Simulation summary

compound & space group & case & theory & remark & enthalpy of formation [eV per atom] \\
\hline
Co2Cu2Al & Imm2 & - & DFT-LDA & doubtful: it includes the strain energy of another functional's geometry & -0.1 \\
monoclinic manganese(II) pyrovanadate & C2/m & - & DFT-LDA & - & -2.2 \\
monoclinic MoSeTe & P2$_{1}$/m & nanosheet, 1 ML & PET-MAD-S 1.6 (machine-learned potential) & doubtful: it includes the strain energy of another functional's geometry & -0.5 \\
rhombohedral TaNb$_{2}$N$_{3}$ & R32 & - & PET-MAD-S 1.6 (machine-learned potential) & - & -1.4 \\
rhombohedral BiSbSeTe$_{2}$ & R3m & nanosheet, 1 ML & PBE+D4 & doubtful: it includes the strain energy of another functional's geometry & -0.2 \\
cubic Ag$_{3}$Pd & Pm$\bar{3}$m & - & PET-MAD-S 1.6 (machine-learned potential) & - & -0.1 \\
trigonal Sn$_{3}$Si & P3m1 & - & PET-OMAD-S (machine-learned potential) & - & 0.1 \\
monoclinic HfZrVTe$_{6}$ & Cm & - & GGA-PBE & doubtful: it includes the strain energy of another functional's geometry & -0.6 \\
PtPdNi2Si3Ge & Pm & - & BLYP & - & -0.3 \\
trigonal Mn$_{2}$P$_{2}$As$_{3}$Cl$_{3}$ & P31m & nanosheet, 1 ML & PET-OMat-S (machine-learned potential) & doubtful: it includes the strain energy of another functional's geometry & -0.3 \\
monoclinic PbCd$_{2}$SeTe$_{2}$ & Cm & - & LAK & doubtful: it includes the strain energy of another functional's geometry & -0.6 \\
monoclinic MgCd$_{2}$TeS$_{2}$ & Cc & - & GGA-PBEsol & doubtful: it relaxed to a cell whose proportions differ from the given one's by over 8% & -0.8 \\